Calculated properties

According to rev-vdW-DF2, the sublimation 1/2 Mg2(hmds)2(C7H12N3)2(s) → MgC13H30N4Si2(g) (C7H12N3 has SMILES C1CN=C2[N-]CCCN2C1) (molecular crystal, space group Pbca, 4 formula units per primitive cell, an ordered model of a disordered crystal) (remark: this method missed its lab check on differences between like compounds; this functional's sublimation energies depend on the pseudopotentials) has an electronic sublimation energy (no vibrational corrections) of 200.2 kJ mol⁻¹ and a latent heat of sublimation at 298 K, estimated by subtracting 2RT from the static energy of 195.3 kJ mol⁻¹.

According to r2SCAN-D4//rev-vdW-DF2, solid Dy(C5Me5)2(allyl) (molecular crystal, SG I-4, 4 f.u./primitive cell) (remark: the same calculation in rev-vdW-DF2 missed its lab check on differences between like compounds) has an electronic sublimation energy (no vibrational corrections) of 114.0 kJ mol⁻¹, a latent heat of sublimation at 298 K, estimated by subtracting 2RT from the static energy of 109.1 kJ mol⁻¹ and a static sublimation energy (D4 dispersion term only) of 76.3 kJ mol⁻¹.

At the rev-vdW-DF2 level, solid Lu(hmds)(C5Me5)2 (molecular solid, P-3, 6 f.u. per primitive cell, assumed isostructural with the lanthanum analogue) (remark: this method missed its lab check on differences between like compounds; this functional's sublimation energies depend on the pseudopotentials) shows an electronic sublimation energy (no vibrational corrections) of 147.0 kJ mol⁻¹, a latent heat of sublimation at 298 K, estimated by subtracting 2RT from the static energy of 142.0 kJ mol⁻¹, an energy cost of breaking up the lattice into free molecules without geometry relaxation of 155.7 kJ mol⁻¹ and a ΔE_relax (isolated molecule, crystal geometry → optimized geometry) of -8.7 kJ mol⁻¹.

At the rev-vdW-DF2 level, solid Re(Me)4O (molecular crystal, SG C2/c, 2 f.u./primitive cell) (remark: this method missed its lab check on differences between like compounds; this functional's sublimation energies depend on the pseudopotentials) shows an electronic sublimation energy (no vibrational corrections) of 72.6 kJ mol⁻¹, a Δ_subH at 298 K of 66.6 kJ mol⁻¹, an energy cost of breaking up the lattice into free molecules without geometry relaxation of 73.8 kJ mol⁻¹ and a ΔE_relax (isolated molecule, crystal geometry → optimized geometry) of -1.2 kJ mol⁻¹.

At the r2SCAN-D4//rev-vdW-DF2 level, the sublimation Hg2(S2CNEt2)4(s) → Hg2(S2CNEt2)4(g) (molecular crystal, SG P21/c, 2 f.u./primitive cell) (remark: the same calculation in rev-vdW-DF2 missed its lab check on differences between like compounds) shows an electronic sublimation energy (no vibrational corrections) of 229.5 kJ mol⁻¹, a latent heat of sublimation at 298 K, estimated by subtracting 2RT from the static energy of 224.6 kJ mol⁻¹ and a static sublimation energy (D4 dispersion term only) of 135.3 kJ mol⁻¹.

According to r2SCAN-D4//rev-vdW-DF2, solid V(C12H18N)2 (C12H18N has SMILES c1c[cH-]c(CCN2CCCCC2)c1) (molecular crystal, SG P21/c, 2 f.u./primitive cell) (remark: the same calculation in rev-vdW-DF2 missed its lab check on differences between like compounds) has an electronic sublimation energy (no vibrational corrections) of 140.7 kJ mol⁻¹, a latent heat of sublimation at 298 K, estimated by subtracting 2RT from the static energy of 135.7 kJ mol⁻¹ and a static sublimation energy (D4 dispersion term only) of 92.5 kJ mol⁻¹.

According to r2SCAN-D4//rev-vdW-DF2, solid-phase Se2Cl2 (molecular crystal, SG P21/c, 4 f.u./primitive cell) (remark: the same calculation in rev-vdW-DF2 missed its lab check on differences between like compounds; the crystal's bond lengths may be wrong, to judge by measurements) has an electronic sublimation energy (no vibrational corrections) of 62.6 kJ mol⁻¹, a Δ_subH at 298 K of 57.8 kJ mol⁻¹ and a static sublimation energy (D4 dispersion term only) of 32.3 kJ mol⁻¹.

According to rev-vdW-DF2, solid Fe(C11H11ClSi) (C11H11ClSi has SMILES C[Si](Cl)(c1ccc[cH-]1)c1ccc[cH-]1) (molecular crystal, Cc symmetry, 2 formula units per primitive cell) (remark: this method missed its lab check on differences between like compounds; this functional's sublimation energies depend on the pseudopotentials) has an electronic sublimation energy (no vibrational corrections) of 99.4 kJ mol⁻¹, a Δ_subH at 298 K of 94.5 kJ mol⁻¹, an energy cost of breaking up the lattice into free molecules without geometry relaxation of 100.7 kJ mol⁻¹ and a ΔE_relax (isolated molecule, crystal geometry → optimized geometry) of -1.3 kJ mol⁻¹.

At the r2SCAN-D4//rev-vdW-DF2 level, solid Mo(iPr-amd)(C5Me5)(C3H9NSi) (C3H9NSi has SMILES C[Si](C)(C)[N-2]) (molecular crystal, space group P21/c, 8 formula units per primitive cell) (remark: the same calculation in rev-vdW-DF2 missed its lab check on differences between like compounds) shows an electronic sublimation energy (no vibrational corrections) of 122.1 kJ mol⁻¹, a latent heat of sublimation at 298 K, estimated by subtracting 2RT from the static energy of 117.1 kJ mol⁻¹ and a static sublimation energy (D4 dispersion term only) of 85.2 kJ mol⁻¹.

At the rev-vdW-DF2 level, the sublimation 1/3 Ga3(CH2SiMe3)6(N3)3(s) → GaC8H22N3Si2(g) (CH2SiMe3 has SMILES C[Si](C)(C)[CH2-]) (molecular crystal, SG P-1, 2 f.u./primitive cell) (remark: this method missed its lab check on differences between like compounds; this functional's sublimation energies depend on the pseudopotentials) shows an electronic sublimation energy (no vibrational corrections) of 147.6 kJ mol⁻¹ and a latent heat of sublimation at 298 K, estimated by subtracting 2RT from the static energy of 142.6 kJ mol⁻¹.

At the r2SCAN+rVV10//rev-vdW-DF2 level, the sublimation 1/2 Ga2(C7H16NO)2(tBu)4(s) → GaC15H34NO(g) (C7H16NO has SMILES CC(C)(C)NCCC[O-]) (molecular crystal, C2/c, Z = 4 (primitive cell), ordered model of the disordered structure) (remark: the same calculation in rev-vdW-DF2 missed its lab check on differences between like compounds) shows an electronic sublimation energy (no vibrational corrections) of 128.2 kJ mol⁻¹ and a latent heat of sublimation at 298 K, estimated by subtracting 2RT from the static energy of 123.2 kJ mol⁻¹.

According to PBE0-D4//rev-vdW-DF2, solid Cr(C12H15N)(CO)3 (C12H15N has SMILES C=CCN1CC(C)c2ccccc21) (molecular crystal, SG P21/c, 4 f.u./primitive cell) (remark: the same calculation in rev-vdW-DF2 missed its lab check on differences between like compounds; a free molecule wasn't fully relaxed) has an electronic sublimation energy (no vibrational corrections) of 116.9 kJ mol⁻¹, a latent heat of sublimation at 298 K, estimated by subtracting 2RT from the static energy of 111.9 kJ mol⁻¹ and a static sublimation energy (D4 dispersion term only) of 105.6 kJ mol⁻¹.

At the rev-vdW-DF2 level, solid Ga(C13H25N2)(C4H9)2 (C13H25N2 has SMILES CC(=CC(C)=NC(C)(C)C)[N-]C(C)(C)C, C4H9 has SMILES [CH2-]C(C)C) (molecular solid, P21/c, 4 f.u. per primitive cell, assumed isostructural with the aluminum analogue) (remark: this method missed its lab check on differences between like compounds; this functional's sublimation energies depend on the pseudopotentials) shows an electronic sublimation energy (no vibrational corrections) of 135.8 kJ mol⁻¹, a latent heat of sublimation at 298 K, estimated by subtracting 2RT from the static energy of 130.8 kJ mol⁻¹, an energy cost of breaking up the lattice into free molecules without geometry relaxation of 140.3 kJ mol⁻¹ and a ΔE_relax (isolated molecule, crystal geometry → optimized geometry) of -4.5 kJ mol⁻¹.

At the PBE0-D4//rev-vdW-DF2 level, solid Ga(C7H14NOS)3 (C7H14NOS has SMILES CC(C)N(C(=O)[S-])C(C)C) (molecular crystal, space group P-1, 2 formula units per primitive cell, hypothetical packing copied from the In analogue) (remark: the same calculation in rev-vdW-DF2 missed its lab check on differences between like compounds; the molecule's bonding changes as it leaves the crystal) shows an electronic sublimation energy (no vibrational corrections) of 150.1 kJ mol⁻¹, a Δ_subH at 298 K of 146.4 kJ mol⁻¹ and a static sublimation energy (D4 dispersion term only) of 180.5 kJ mol⁻¹.

According to r2SCAN-D4//rev-vdW-DF2, the sublimation Zn2(C6H14O2PSe2)4(s) → Zn2(C6H14O2PSe2)4(g) (C6H14O2PSe2 has SMILES CC(C)OP(=[Se])([Se-])OC(C)C) (molecular crystal, SG C2/c, 2 f.u./primitive cell) (remark: the same calculation in rev-vdW-DF2 missed its lab check on differences between like compounds) has an electronic sublimation energy (no vibrational corrections) of 202.7 kJ mol⁻¹, a latent heat of sublimation at 298 K, estimated by subtracting 2RT from the static energy of 197.7 kJ mol⁻¹ and a static sublimation energy (D4 dispersion term only) of 143.8 kJ mol⁻¹.

According to r2SCAN-D4//rev-vdW-DF2, the sublimation In2(C2H6NO)2(Et)4(s) → In2(C2H6NO)2(Et)4(g) (C2H6NO has SMILES NCC[O-]) (molecular solid, P21/c, 2 f.u. per primitive cell, assumed isostructural with the aluminum analogue) (remark: the same calculation in rev-vdW-DF2 missed its lab check on differences between like compounds) has an electronic sublimation energy (no vibrational corrections) of 119.8 kJ mol⁻¹, a Δ_subH at 298 K of 116.2 kJ mol⁻¹ and a static sublimation energy (D4 dispersion term only) of 70.3 kJ mol⁻¹.

According to r2SCAN-D4//rev-vdW-DF2, solid Hf(C12H28N2Si2)2 (C12H28N2Si2 has SMILES C[Si](C)(C)[N-]C1CCCCC1[N-][Si](C)(C)C) (molecular crystal in P31, 3 formula units in the primitive cell, hypothetical structure modelled on the Zr analogue) (remark: the same calculation in rev-vdW-DF2 missed its lab check on differences between like compounds) has an electronic sublimation energy (no vibrational corrections) of 125.6 kJ mol⁻¹, a latent heat of sublimation at 298 K, estimated by subtracting 2RT from the static energy of 120.6 kJ mol⁻¹ and a static sublimation energy (D4 dispersion term only) of 98.3 kJ mol⁻¹.

At the r2SCAN+rVV10//rev-vdW-DF2 level, the solid-to-gas transition of HgI2 (sheet structure in I41/amd, primitive cell of 8 formula units) (remark: the same calculation in rev-vdW-DF2 missed its lab check on differences between like compounds) shows an electronic sublimation energy (no vibrational corrections) of 87.3 kJ mol⁻¹ and a Δ_subH at 298 K of 83.6 kJ mol⁻¹.

At the PBE0-D4//rev-vdW-DF2 level, solid Cr(C10H12O2)(CO)3 (C10H12O2 has SMILES CC1(c2ccccc2)OCCO1) (molecular crystal, SG P-1, 2 f.u./primitive cell) (remark: the same calculation in rev-vdW-DF2 missed its lab check on differences between like compounds) shows an electronic sublimation energy (no vibrational corrections) of 111.1 kJ mol⁻¹, a Δ_subH at 298 K of 104.8 kJ mol⁻¹ and a static sublimation energy (D4 dispersion term only) of 104.7 kJ mol⁻¹.

According to PBE0-D4//rev-vdW-DF2, solid C15H39N4SbSi3 (SMILES C[Si](C)(C)[N]1CCN2CC[N]([Si](C)(C)C)[Sb]1[N]([Si](C)(C)C)CC2) (molecular crystal, SG R-3, 2 f.u./primitive cell) (remark: the same calculation in rev-vdW-DF2 missed its lab check on differences between like compounds) has an electronic sublimation energy (no vibrational corrections) of 118.9 kJ mol⁻¹, a Δ_subH at 298 K of 115.1 kJ mol⁻¹ and a static sublimation energy (D4 dispersion term only) of 141.8 kJ mol⁻¹.

According to r2SCAN-D4//rev-vdW-DF2, solid Fe(tBu-dad)2 (molecular solid, orthorhombic Pnma, 4 formula units per unit cell) (remark: the same calculation in rev-vdW-DF2 missed its lab check on differences between like compounds) has an electronic sublimation energy (no vibrational corrections) of 112.7 kJ mol⁻¹, a latent heat of sublimation at 298 K, estimated by subtracting 2RT from the static energy of 107.7 kJ mol⁻¹ and a static sublimation energy (D4 dispersion term only) of 81.9 kJ mol⁻¹.

At the PBE0-D4//rev-vdW-DF2 level, solid W(iPr-amd)(C5Me5)(C3H9NSi) (C3H9NSi has SMILES C[Si](C)(C)[N-2]) (molecular crystal, SG P21/c, 8 f.u./primitive cell) (remark: the same calculation in rev-vdW-DF2 missed its lab check on differences between like compounds) shows an electronic sublimation energy (no vibrational corrections) of 116.8 kJ mol⁻¹, a latent heat of sublimation at 298 K, estimated by subtracting 2RT from the static energy of 111.9 kJ mol⁻¹ and a static sublimation energy (D4 dispersion term only) of 134.0 kJ mol⁻¹.